Relaxed structures from a DFT study of an adatom of Ga on free-standing monolayer 2H-WSe2

They can include metastable forms and reference structures, such as a clean host or a free molecule. Learned potentials proposed many of the starting structures, and made any amorphous part.

A slab (GaSe72W36, charge +2, net moment 1 μB), relaxed in r2SCAN+rVV10:
109
Lattice="19.7951 0 0 -9.8975 17.143 0 0 0 19" pbc="T T F"
Se 0 1.898 6.832
Se 3.302 1.904 6.799
Se 6.595 1.904 6.784
Se 9.897 1.908 6.779
Se 13.201 1.905 6.784
Se 16.494 1.904 6.799
Se -1.648 4.753 6.795
Se 1.65 4.753 6.794
Se 4.949 4.762 6.786
Se 8.251 4.761 6.778
Se 11.546 4.76 6.778
Se 14.846 4.762 6.787
Se -3.301 7.615 6.781
Se 0 7.614 6.787
Se 3.303 7.616 6.781
Se 6.598 7.617 6.778
Se 9.897 7.621 6.777
Se 13.199 7.618 6.779
Se -4.951 10.479 6.781
Se -1.648 10.475 6.78
Se 1.649 10.474 6.78
Se 4.951 10.479 6.781
Se 8.252 10.477 6.785
Se 11.544 10.476 6.786
Se -6.604 13.336 6.797
Se -3.306 13.335 6.785
Se 0 13.337 6.78
Se 3.308 13.336 6.785
Se 6.605 13.335 6.797
Se 9.898 13.335 6.796
Se -8.256 16.194 6.831
Se -4.955 16.198 6.796
Se -1.649 16.191 6.783
Se 1.65 16.19 6.782
Se 4.955 16.198 6.796
Se 8.257 16.194 6.83
W 9.899 0.005 8.447
W 8.246 2.857 8.448
W 11.549 2.856 8.448
W 6.604 5.714 8.447
W 9.899 5.718 8.445
W 13.19 5.715 8.448
W -4.949 8.574 8.447
W -1.655 8.57 8.448
W 1.655 8.569 8.448
W 4.951 8.574 8.447
W 8.246 8.567 8.447
W 11.549 8.566 8.447
W -3.298 11.426 8.449
W 0.001 11.432 8.446
W 3.298 11.428 8.448
W -1.652 14.285 8.449
W 1.653 14.283 8.449
W 0 0.001 8.505
W 3.309 0.014 8.476
W 6.604 0.002 8.455
W 13.191 0.003 8.455
W 16.487 0.013 8.476
W 1.672 2.861 8.475
W 4.957 2.862 8.461
W 14.84 2.861 8.461
W 18.123 2.861 8.475
W -3.299 5.715 8.455
W 0.001 5.711 8.46
W 3.299 5.715 8.454
W 6.601 11.42 8.454
W 9.898 11.427 8.46
W 13.195 11.422 8.454
W -4.949 14.291 8.46
W 4.951 14.291 8.46
W 8.256 14.267 8.475
W 11.539 14.265 8.474
Se 0 1.947 10.144
Se 3.324 1.918 10.144
Se 6.609 1.906 10.123
Se 9.897 1.908 10.115
Se 13.187 1.907 10.123
Se 16.472 1.917 10.144
Se -1.656 4.777 10.13
Se 1.657 4.777 10.131
Se 4.957 4.772 10.12
Se 8.254 4.763 10.114
Se 11.543 4.762 10.114
Se 14.838 4.772 10.12
Se -3.303 7.623 10.118
Se 0 7.626 10.116
Se 3.305 7.623 10.117
Se 6.598 7.617 10.115
Se 9.897 7.618 10.115
Se 13.198 7.618 10.115
Se -4.945 10.474 10.118
Se -1.646 10.476 10.114
Se 1.648 10.475 10.114
Se 4.945 10.474 10.117
Se 8.248 10.464 10.121
Se 11.549 10.463 10.12
Se -6.587 13.317 10.128
Se -3.296 13.329 10.118
Se 0 13.335 10.115
Se 3.297 13.33 10.119
Se 6.589 13.317 10.127
Se 9.898 13.309 10.146
Se -8.214 16.169 10.146
Se -4.93 16.193 10.13
Se -1.642 16.189 10.116
Se 1.643 16.188 10.116
Se 4.93 16.193 10.129
Se 8.215 16.169 10.147
Ga 0.002 0.005 12.223

A slab (GaSe72W36, charge +1), relaxed in r2SCAN+rVV10:
109
Lattice="19.7951 0 0 -9.8975 17.143 0 0 0 19" pbc="T T F"
Se 0.003 1.896 6.842
Se 3.3 1.904 6.83
Se 6.599 1.905 6.821
Se 9.898 1.905 6.822
Se 13.197 1.903 6.831
Se 16.495 1.896 6.842
Se -1.65 4.754 6.831
Se 1.65 4.76 6.826
Se 4.95 4.762 6.823
Se 8.248 4.762 6.822
Se 11.547 4.762 6.823
Se 14.846 4.76 6.827
Se -3.3 7.618 6.825
Se 0.001 7.619 6.825
Se 3.301 7.62 6.827
Se 6.6 7.619 6.831
Se 9.896 7.62 6.831
Se 13.195 7.62 6.827
Se -4.955 10.48 6.831
Se -1.65 10.478 6.825
Se 1.656 10.48 6.831
Se 4.956 10.479 6.843
Se 8.248 10.474 6.843
Se 11.539 10.479 6.842
Se -6.603 13.34 6.841
Se -3.3 13.335 6.826
Se 0.002 13.336 6.827
Se 3.305 13.339 6.843
Se -8.246 16.191 6.843
Se -4.95 16.193 6.831
Se -1.649 16.192 6.823
Se 1.651 16.192 6.831
Se 4.948 16.19 6.845
Se 6.607 13.338 6.879
Se 9.89 13.337 6.879
Se 8.248 16.179 6.88
W 0.022 0.002 8.52
W 3.305 0.004 8.504
W 6.601 0.003 8.49
W 9.896 0.003 8.491
W 13.191 0.003 8.505
W 16.475 0.002 8.52
W 1.655 2.86 8.498
W 4.953 2.858 8.49
W 8.248 2.857 8.487
W 11.545 2.858 8.491
W 14.843 2.859 8.499
W 18.146 2.853 8.504
W -3.3 5.714 8.492
W 0.001 5.713 8.492
W 3.301 5.714 8.49
W 6.6 5.711 8.491
W 9.897 5.711 8.491
W 13.195 5.714 8.491
W -4.949 8.571 8.492
W -1.65 8.572 8.489
W 1.651 8.571 8.492
W 4.949 8.566 8.499
W 8.247 8.564 8.505
W 11.547 8.567 8.499
W -3.299 11.431 8.492
W 0 11.431 8.492
W 3.302 11.431 8.505
W 6.607 11.408 8.52
W 9.889 11.407 8.519
W 13.193 11.431 8.504
W -8.233 14.304 8.519
W -4.943 14.289 8.498
W -1.65 14.288 8.49
W 1.645 14.289 8.499
W 4.936 14.302 8.52
W 8.249 14.285 8.553
Se 0.011 1.921 10.172
Se 3.309 1.914 10.163
Se 6.602 1.907 10.156
Se 9.895 1.907 10.156
Se 13.188 1.914 10.164
Se 16.487 1.921 10.173
Se -1.65 4.766 10.16
Se 1.652 4.768 10.159
Se 4.95 4.761 10.156
Se 8.248 4.758 10.156
Se 11.546 4.761 10.157
Se 14.844 4.768 10.159
Se -3.298 7.62 10.156
Se -0.001 7.62 10.156
Se 3.295 7.614 10.16
Se 6.596 7.606 10.164
Se 9.901 7.606 10.164
Se 13.201 7.615 10.16
Se 8.248 10.448 10.19
Se -4.945 10.474 10.16
Se -1.65 10.475 10.156
Se 1.645 10.474 10.161
Se 4.939 10.459 10.173
Se 11.556 10.46 10.172
Se -6.578 13.334 10.172
Se -3.293 13.334 10.159
Se -0.006 13.334 10.16
Se 3.28 13.334 10.173
Se 6.558 13.308 10.19
Se 9.941 13.309 10.189
Se -8.223 16.205 10.189
Se -4.936 16.195 10.163
Se -1.65 16.193 10.156
Se 1.637 16.195 10.164
Se 4.925 16.203 10.189
Se 8.248 16.238 10.19
Ga 8.249 14.282 12.179

A slab (GaSe72W36, charge +1), relaxed in r2SCAN+rVV10:
109
Lattice="19.7951 0 0 -9.8975 17.143 0 0 0 19" pbc="T T F"
Se 0.004 1.906 6.788
Se 3.301 1.908 6.765
Se 6.599 1.906 6.757
Se 9.898 1.906 6.758
Se 13.196 1.908 6.766
Se 16.494 1.907 6.789
Se -1.65 4.757 6.773
Se 1.653 4.761 6.766
Se 4.95 4.762 6.759
Se 8.248 4.763 6.755
Se 11.546 4.762 6.759
Se 14.842 4.762 6.765
Se -3.3 7.614 6.763
Se 0.001 7.614 6.763
Se 3.301 7.618 6.758
Se 6.599 7.619 6.755
Se 9.896 7.619 6.755
Se 13.195 7.619 6.757
Se -4.949 10.475 6.757
Se -1.648 10.474 6.757
Se 1.651 10.475 6.758
Se 4.949 10.476 6.759
Se 8.248 10.475 6.759
Se 11.546 10.475 6.757
Se -6.601 13.334 6.762
Se -3.299 13.334 6.757
Se 0.003 13.335 6.758
Se 3.304 13.336 6.764
Se 6.601 13.332 6.766
Se 9.896 13.33 6.765
Se -8.25 16.192 6.772
Se -4.951 16.194 6.763
Se -1.648 16.192 6.757
Se 1.655 16.194 6.764
Se 4.955 16.193 6.775
Se 8.25 16.188 6.788
W 3.3 0.004 8.434
W 6.601 0.002 8.424
W 9.897 0.002 8.425
W 13.199 0.005 8.436
W -1.648 2.868 8.447
W 1.669 2.867 8.438
W 4.955 2.859 8.428
W 8.249 2.86 8.423
W 11.543 2.859 8.428
W 14.828 2.869 8.438
W 0.003 5.712 8.435
W 3.304 5.717 8.428
W 6.601 5.715 8.422
W 9.896 5.715 8.422
W 13.192 5.718 8.428
W 16.492 5.712 8.435
W -1.649 8.57 8.426
W 1.652 8.571 8.425
W 4.951 8.571 8.423
W 8.248 8.57 8.422
W 11.545 8.57 8.422
W 14.844 8.571 8.424
W -3.299 11.428 8.422
W 0.001 11.428 8.422
W 3.301 11.428 8.425
W 6.598 11.424 8.428
W 9.898 11.423 8.427
W 13.196 11.427 8.424
W -4.948 14.286 8.425
W -1.649 14.287 8.422
W 1.652 14.287 8.427
W 4.953 14.285 8.436
W 8.25 14.266 8.438
W 11.546 14.283 8.434
W -9.887 17.137 8.447
W 6.592 17.138 8.448
Se 0.014 1.911 10.104
Se 3.317 1.908 10.101
Se 6.605 1.906 10.091
Se 9.893 1.906 10.091
Se 13.181 1.909 10.102
Se 16.485 1.913 10.103
Se -1.65 4.776 10.108
Se 1.662 4.774 10.101
Se 4.956 4.766 10.092
Se 8.248 4.763 10.089
Se 11.54 4.766 10.092
Se 14.834 4.776 10.101
Se -3.302 7.624 10.092
Se 0.002 7.624 10.093
Se 3.303 7.623 10.092
Se 6.6 7.618 10.089
Se 9.896 7.618 10.089
Se 13.193 7.624 10.091
Se -4.948 10.476 10.088
Se -1.649 10.477 10.088
Se 1.649 10.476 10.089
Se 4.947 10.472 10.091
Se 8.248 10.468 10.092
Se 11.549 10.471 10.09
Se -6.593 13.328 10.092
Se -3.297 13.333 10.088
Se 0 13.333 10.089
Se 3.297 13.33 10.094
Se 6.595 13.317 10.101
Se 9.904 13.316 10.1
Se -8.233 16.182 10.107
Se -4.942 16.19 10.092
Se -1.649 16.19 10.089
Se 1.645 16.191 10.093
Se 4.939 16.184 10.108
Se 8.251 16.176 10.104
Ga 18.134 0.956 12.245

A slab (GaSe72W36, net moment 1 μB), relaxed in r2SCAN+rVV10:
109
Lattice="19.7951 0 0 -9.8975 17.143 0 0 0 19" pbc="T T F"
Se -0.001 1.901 6.803
Se 3.301 1.908 6.757
Se 6.591 1.906 6.778
Se 9.893 1.905 6.775
Se 13.192 1.904 6.776
Se 16.493 1.899 6.783
Se -1.659 4.761 6.773
Se 1.648 4.754 6.783
Se 4.945 4.758 6.778
Se 8.244 4.761 6.773
Se 11.542 4.761 6.772
Se 14.841 4.761 6.775
Se -3.303 7.619 6.772
Se -0.003 7.614 6.779
Se 3.295 7.617 6.775
Se 6.594 7.618 6.775
Se 9.893 7.618 6.772
Se 13.192 7.618 6.77
Se -4.952 10.475 6.772
Se -1.652 10.476 6.773
Se 1.647 10.477 6.775
Se 4.946 10.478 6.778
Se 8.243 10.476 6.775
Se 11.542 10.475 6.774
Se -6.605 13.329 6.772
Se -3.306 13.336 6.778
Se -0.003 13.334 6.775
Se 3.299 13.335 6.777
Se 6.599 13.336 6.783
Se 9.889 13.337 6.782
Se -8.253 16.194 6.802
Se -4.958 16.196 6.783
Se -1.654 16.191 6.774
Se 1.648 16.191 6.778
Se 4.949 16.193 6.783
Se 8.25 16.194 6.783
W 3.302 0.041 8.447
W 6.597 0.002 8.442
W 9.893 0 8.44
W 13.193 0.003 8.444
W 1.685 2.842 8.448
W 4.935 2.851 8.446
W 8.244 2.86 8.44
W 11.543 2.858 8.439
W 14.838 2.858 8.443
W 18.125 2.871 8.444
W -0.012 5.707 8.444
W 3.299 5.716 8.442
W 6.597 5.713 8.44
W 9.893 5.714 8.438
W 13.191 5.716 8.438
W 16.49 5.717 8.44
W -1.655 8.572 8.439
W 1.648 8.572 8.441
W 4.945 8.57 8.441
W 8.245 8.571 8.439
W 11.544 8.568 8.437
W 14.84 8.57 8.437
W -3.302 11.427 8.439
W -0.004 11.428 8.44
W 3.295 11.43 8.442
W 6.598 11.427 8.444
W 9.892 11.424 8.443
W 13.194 11.425 8.439
W -4.963 14.282 8.443
W -1.651 14.287 8.44
W 1.648 14.284 8.442
W 4.946 14.286 8.447
W 11.547 14.264 8.443
W 8.244 14.294 8.452
W 6.602 17.138 8.453
W 9.879 17.134 8.469
Se -0.002 1.931 10.12
Se 3.3 1.907 10.146
Se 6.597 1.906 10.108
Se 9.893 1.906 10.104
Se 13.189 1.907 10.108
Se 16.484 1.908 10.114
Se -1.664 4.772 10.113
Se 1.652 4.762 10.105
Se 4.948 4.763 10.108
Se 8.246 4.762 10.105
Se 11.542 4.763 10.104
Se 14.838 4.767 10.105
Se -3.306 7.622 10.104
Se -0.004 7.618 10.103
Se 3.296 7.62 10.107
Se 6.596 7.618 10.104
Se 9.894 7.617 10.104
Se 13.192 7.618 10.104
Se -4.952 10.472 10.104
Se -1.653 10.476 10.105
Se 1.645 10.477 10.106
Se 4.945 10.475 10.106
Se 8.244 10.471 10.108
Se 11.546 10.47 10.105
Se -6.599 13.319 10.112
Se -3.304 13.333 10.103
Se -0.004 13.332 10.106
Se 3.295 13.333 10.11
Se 6.592 13.328 10.115
Se 9.893 13.325 10.114
Se -8.227 16.178 10.119
Se -4.949 16.195 10.105
Se -1.652 16.19 10.107
Se 1.645 16.191 10.106
Se 4.939 16.19 10.115
Se 8.234 16.184 10.14
Ga 0.448 0.261 12.243

A slab (GaSe72W36, net moment 1 μB), relaxed in r2SCAN+rVV10:
109
Lattice="19.7951 0 0 -9.8975 17.143 0 0 0 19" pbc="T T F"
Se 0 1.898 6.786
Se 3.294 1.908 6.784
Se 6.599 1.907 6.775
Se 9.898 1.907 6.771
Se 13.197 1.907 6.775
Se 16.502 1.908 6.783
Se -1.649 4.758 6.785
Se 1.65 4.758 6.784
Se 4.949 4.764 6.777
Se 8.249 4.765 6.773
Se 11.547 4.765 6.773
Se 14.847 4.763 6.777
Se -3.298 7.618 6.779
Se 0 7.616 6.779
Se 3.299 7.618 6.779
Se 6.6 7.621 6.776
Se 9.898 7.621 6.774
Se 13.196 7.621 6.776
Se -4.95 10.478 6.776
Se -1.649 10.476 6.777
Se 1.65 10.476 6.776
Se 4.951 10.478 6.776
Se 8.252 10.48 6.78
Se 11.544 10.48 6.78
Se -6.606 13.336 6.785
Se -3.303 13.335 6.78
Se 0 13.333 6.774
Se 3.305 13.335 6.78
Se 6.607 13.336 6.784
Se 9.898 13.328 6.759
Se -8.252 16.191 6.804
Se -4.946 16.196 6.774
Se -1.648 16.191 6.773
Se 1.649 16.191 6.773
Se 4.947 16.196 6.774
Se 8.253 16.191 6.805
W 3.32 0.008 8.445
W 6.602 0.002 8.44
W 9.898 0.004 8.437
W 13.194 0.001 8.44
W 16.476 0.009 8.445
W 4.953 2.861 8.444
W 8.251 2.859 8.438
W 11.545 2.859 8.438
W 14.844 2.861 8.444
W 0.001 5.715 8.448
W 3.302 5.713 8.445
W 6.6 5.715 8.44
W 9.898 5.716 8.439
W 13.196 5.715 8.44
W 16.494 5.713 8.445
W -4.949 8.573 8.442
W -1.647 8.571 8.443
W 1.648 8.571 8.443
W 4.95 8.573 8.442
W 8.251 8.571 8.441
W 11.545 8.571 8.441
W -6.598 11.426 8.444
W -3.3 11.427 8.442
W 0.001 11.43 8.441
W 3.3 11.427 8.442
W 6.599 11.426 8.444
W 9.898 11.442 8.448
W -4.95 14.297 8.445
W -1.647 14.287 8.44
W 1.648 14.287 8.44
W 4.952 14.297 8.445
W 8.281 14.26 8.449
W 11.515 14.26 8.45
W 0.001 0.017 8.471
W -1.642 2.854 8.455
W 1.643 2.854 8.454
Se 0.001 1.918 10.142
Se 3.307 1.911 10.115
Se 6.605 1.907 10.106
Se 9.898 1.907 10.104
Se 13.191 1.907 10.106
Se 16.489 1.911 10.116
Se -1.652 4.768 10.116
Se 1.653 4.768 10.116
Se 4.953 4.765 10.109
Se 8.25 4.763 10.105
Se 11.546 4.763 10.105
Se 14.843 4.765 10.109
Se -3.299 7.621 10.107
Se 0.001 7.621 10.111
Se 3.3 7.621 10.107
Se 6.6 7.619 10.106
Se 9.898 7.618 10.107
Se 13.196 7.619 10.106
Se -4.948 10.476 10.108
Se -1.648 10.477 10.107
Se 1.649 10.477 10.107
Se 4.949 10.476 10.108
Se 8.249 10.474 10.109
Se 11.547 10.474 10.109
Se -6.6 13.329 10.107
Se -3.299 13.335 10.104
Se 0 13.334 10.106
Se 3.3 13.335 10.104
Se 6.601 13.329 10.107
Se 9.898 13.329 10.149
Se -8.224 16.176 10.122
Se -4.934 16.196 10.114
Se -1.645 16.192 10.104
Se 1.646 16.192 10.105
Se 4.935 16.196 10.114
Se 8.225 16.176 10.122
Ga 9.898 16.63 12.241

A slab (GaSe72W36, net moment 1 μB), relaxed in r2SCAN+rVV10:
109
Lattice="19.7951 0 0 -9.8975 17.143 0 0 0 19" pbc="T T F"
Se 0.004 1.902 6.808
Se 3.306 1.908 6.762
Se 6.596 1.907 6.784
Se 9.898 1.905 6.78
Se 13.198 1.904 6.78
Se 16.498 1.899 6.787
Se -1.654 4.762 6.777
Se 1.653 4.754 6.788
Se 4.949 4.758 6.783
Se 8.248 4.762 6.777
Se 11.547 4.762 6.776
Se 14.846 4.762 6.778
Se -3.298 7.62 6.776
Se 0.003 7.615 6.783
Se 3.301 7.618 6.779
Se 6.599 7.618 6.779
Se 9.897 7.618 6.776
Se 13.197 7.619 6.774
Se -4.947 10.476 6.776
Se -1.648 10.477 6.777
Se 1.652 10.477 6.78
Se 4.952 10.479 6.782
Se 8.248 10.477 6.78
Se 11.547 10.476 6.778
Se -6.6 13.33 6.777
Se -3.301 13.337 6.783
Se 0.002 13.335 6.78
Se 3.304 13.336 6.782
Se 6.604 13.337 6.788
Se 9.894 13.338 6.787
Se -8.248 16.195 6.808
Se -4.953 16.197 6.788
Se -1.65 16.192 6.779
Se 1.653 16.191 6.782
Se 4.955 16.193 6.788
Se 8.256 16.195 6.789
W 6.602 0.002 8.447
W 9.898 0.001 8.445
W 13.198 0.004 8.448
W 8.249 2.861 8.445
W 11.548 2.859 8.444
W 14.843 2.859 8.447
W 18.129 2.872 8.449
W -3.3 5.718 8.443
W -0.007 5.707 8.448
W 3.303 5.716 8.447
W 6.602 5.713 8.445
W 9.898 5.714 8.442
W 13.196 5.716 8.441
W -4.95 8.571 8.441
W -1.649 8.573 8.443
W 1.653 8.573 8.445
W 4.95 8.571 8.445
W 8.25 8.571 8.443
W 11.549 8.569 8.441
W -6.596 11.426 8.443
W -3.297 11.427 8.443
W 0.001 11.429 8.444
W 3.301 11.431 8.446
W 6.603 11.428 8.448
W 9.897 11.424 8.447
W -4.958 14.283 8.448
W -1.647 14.288 8.445
W 1.653 14.285 8.446
W 11.552 14.264 8.449
W 3.307 0.042 8.454
W 1.691 2.843 8.453
W 4.94 2.852 8.451
W 4.951 14.287 8.452
W 8.249 14.295 8.458
W 6.607 17.139 8.458
W 9.884 17.135 8.475
Se 0.002 1.934 10.125
Se 6.602 1.907 10.113
Se 9.899 1.907 10.109
Se 13.194 1.908 10.112
Se 16.489 1.909 10.119
Se -1.66 4.773 10.117
Se 1.657 4.763 10.11
Se 4.953 4.764 10.113
Se 8.251 4.763 10.11
Se 11.547 4.764 10.108
Se 14.843 4.768 10.109
Se -3.301 7.623 10.108
Se 0.001 7.619 10.107
Se 3.301 7.621 10.112
Se 6.601 7.619 10.109
Se 9.899 7.617 10.108
Se 13.197 7.619 10.107
Se -4.946 10.473 10.108
Se -1.648 10.477 10.109
Se 1.65 10.477 10.11
Se 4.95 10.476 10.11
Se 8.249 10.472 10.112
Se 11.551 10.47 10.109
Se -6.593 13.319 10.117
Se -3.298 13.334 10.108
Se 0.001 13.333 10.11
Se 3.3 13.333 10.114
Se 6.597 13.329 10.12
Se 9.898 13.325 10.119
Se -8.222 16.178 10.125
Se -4.944 16.196 10.111
Se -1.647 16.191 10.112
Se 1.65 16.191 10.111
Se 4.944 16.191 10.12
Se 8.238 16.185 10.146
Se 3.306 1.908 10.152
Ga 0.432 0.254 12.238

A slab (GaSe72W36, net moment 1 μB), relaxed in r2SCAN+rVV10:
109
Lattice="19.7951 0 0 -9.8975 17.143 0 0 0 19" pbc="T T F"
Se 0.001 1.897 6.791
Se 3.294 1.907 6.788
Se 6.599 1.906 6.78
Se 9.898 1.906 6.775
Se 13.197 1.906 6.78
Se 16.502 1.907 6.789
Se -1.649 4.756 6.789
Se 1.65 4.756 6.789
Se 4.949 4.763 6.781
Se 8.249 4.764 6.777
Se 11.547 4.764 6.777
Se 14.847 4.763 6.781
Se -3.298 7.617 6.783
Se 0 7.614 6.783
Se 3.298 7.617 6.783
Se 6.599 7.62 6.78
Se 9.898 7.62 6.777
Se 13.197 7.62 6.78
Se -4.949 10.477 6.78
Se -1.649 10.475 6.781
Se 1.65 10.475 6.781
Se 4.95 10.477 6.78
Se 8.251 10.478 6.784
Se 11.545 10.478 6.784
Se -6.606 13.335 6.789
Se -3.304 13.335 6.784
Se 0 13.333 6.778
Se 3.304 13.335 6.784
Se 6.607 13.336 6.789
Se 9.898 13.327 6.762
Se -8.252 16.19 6.81
Se -4.946 16.196 6.779
Se -1.648 16.191 6.778
Se 1.649 16.191 6.778
Se 4.947 16.196 6.779
Se 8.253 16.19 6.81
W 6.603 0.001 8.445
W 9.898 0.003 8.442
W 13.193 0.001 8.445
W 4.952 2.861 8.449
W 8.251 2.859 8.443
W 11.545 2.859 8.443
W 14.843 2.861 8.449
W 3.302 5.713 8.45
W 6.6 5.714 8.444
W 9.898 5.715 8.443
W 13.196 5.714 8.444
W 16.494 5.713 8.449
W -4.949 8.572 8.446
W -1.647 8.57 8.447
W 1.648 8.57 8.447
W 4.95 8.572 8.446
W 8.251 8.569 8.445
W 11.545 8.57 8.445
W -6.598 11.425 8.448
W -3.3 11.426 8.446
W 0 11.429 8.445
W 3.3 11.426 8.446
W 6.599 11.425 8.448
W -4.95 14.296 8.449
W -1.647 14.286 8.444
W 1.648 14.286 8.444
W 4.951 14.296 8.449
W 0 0.016 8.477
W 3.321 0.009 8.45
W 16.476 0.009 8.45
W -1.642 2.853 8.459
W 1.643 2.853 8.46
W 0 5.713 8.453
W 9.898 11.44 8.452
W 8.281 14.258 8.454
W 11.515 14.258 8.454
Se 0 1.917 10.147
Se 3.307 1.91 10.121
Se 6.606 1.906 10.111
Se 9.898 1.906 10.109
Se 13.19 1.906 10.111
Se 16.489 1.91 10.121
Se -1.652 4.767 10.121
Se 1.653 4.767 10.121
Se 4.954 4.765 10.114
Se 8.251 4.763 10.109
Se 11.545 4.763 10.109
Se 14.842 4.765 10.114
Se -3.299 7.62 10.112
Se 0 7.62 10.115
Se 3.3 7.62 10.112
Se 6.6 7.619 10.109
Se 9.898 7.617 10.111
Se 13.196 7.619 10.109
Se -4.948 10.475 10.112
Se -1.648 10.477 10.111
Se 1.649 10.477 10.111
Se 4.949 10.475 10.112
Se 8.248 10.473 10.113
Se 11.548 10.473 10.113
Se -6.6 13.328 10.111
Se -3.299 13.334 10.109
Se 0 13.333 10.111
Se 3.3 13.334 10.109
Se 6.601 13.328 10.111
Se -8.224 16.174 10.127
Se -4.933 16.195 10.118
Se -1.645 16.192 10.109
Se 1.646 16.192 10.109
Se 4.934 16.195 10.118
Se 8.225 16.174 10.127
Se 9.898 13.326 10.153
Ga 9.902 16.632 12.238

A slab (GaSe72W36, charge +1), relaxed in HSE06:
109
Lattice="19.7233 0 0 -9.8616 17.0809 0 0 0 19" pbc="T T F"
Se 0.002 1.891 6.808
Se 3.289 1.896 6.797
Se 6.575 1.897 6.79
Se 9.862 1.897 6.79
Se 13.148 1.896 6.797
Se 16.434 1.891 6.808
Se -1.643 4.738 6.799
Se 1.645 4.743 6.794
Se 4.932 4.744 6.791
Se 8.219 4.743 6.79
Se 11.505 4.744 6.791
Se 14.792 4.743 6.794
Se -3.288 7.59 6.793
Se 0.001 7.59 6.793
Se 3.289 7.591 6.794
Se 6.576 7.59 6.797
Se 9.861 7.591 6.797
Se 13.148 7.591 6.794
Se -4.936 10.441 6.799
Se -1.643 10.438 6.793
Se 1.649 10.44 6.798
Se 4.938 10.439 6.807
Se 8.219 10.435 6.808
Se 11.499 10.439 6.808
Se -6.579 13.29 6.808
Se -3.288 13.285 6.794
Se 0.001 13.285 6.794
Se 3.292 13.29 6.807
Se 6.583 13.289 6.841
Se 9.854 13.289 6.842
Se -8.216 16.132 6.809
Se -4.931 16.132 6.798
Se -1.643 16.132 6.791
Se 1.644 16.133 6.797
Se 4.93 16.133 6.809
Se 8.218 16.122 6.842
W 0.02 0.002 8.481
W 3.294 0.003 8.467
W 6.577 0.001 8.455
W 9.86 0.001 8.455
W 13.143 0.003 8.467
W 16.417 0.002 8.48
W -1.643 2.843 8.467
W 1.648 2.849 8.462
W 4.934 2.847 8.455
W 8.218 2.846 8.453
W 11.503 2.847 8.455
W 14.789 2.849 8.462
W -3.288 5.693 8.457
W 0.002 5.693 8.457
W 3.289 5.692 8.455
W 6.576 5.69 8.455
W 9.861 5.69 8.455
W 13.148 5.692 8.455
W -4.931 8.539 8.457
W -1.643 8.54 8.455
W 1.645 8.539 8.457
W 4.931 8.535 8.462
W 8.218 8.532 8.467
W 11.506 8.535 8.462
W -3.287 11.388 8.457
W 0 11.388 8.457
W 3.29 11.388 8.467
W 6.582 11.368 8.48
W 9.855 11.368 8.481
W 13.146 11.388 8.468
W -8.205 14.249 8.481
W -4.926 14.236 8.462
W -1.643 14.235 8.455
W 1.639 14.236 8.461
W 4.919 14.249 8.48
W 8.219 14.233 8.511
Se 0.01 1.913 10.131
Se 3.297 1.906 10.124
Se 6.578 1.899 10.117
Se 9.859 1.899 10.117
Se 13.14 1.906 10.123
Se 16.427 1.913 10.131
Se -1.643 4.749 10.121
Se 1.647 4.749 10.12
Se 4.933 4.743 10.118
Se 8.218 4.74 10.117
Se 11.504 4.743 10.118
Se 14.79 4.749 10.12
Se -3.286 7.591 10.118
Se 0 7.591 10.118
Se 3.285 7.586 10.12
Se 6.572 7.579 10.124
Se 9.865 7.579 10.124
Se 13.152 7.586 10.121
Se -4.926 10.435 10.121
Se -1.643 10.437 10.118
Se 1.64 10.435 10.121
Se 4.922 10.422 10.131
Se 8.218 10.41 10.145
Se 11.515 10.421 10.131
Se -6.555 13.285 10.131
Se -3.281 13.284 10.121
Se -0.005 13.284 10.12
Se 3.269 13.285 10.131
Se 6.536 13.262 10.145
Se 9.901 13.262 10.146
Se -8.194 16.145 10.145
Se -4.919 16.135 10.124
Se -1.643 16.133 10.118
Se 1.632 16.134 10.123
Se 4.907 16.145 10.145
Se 8.218 16.177 10.146
Ga 8.215 14.233 12.21
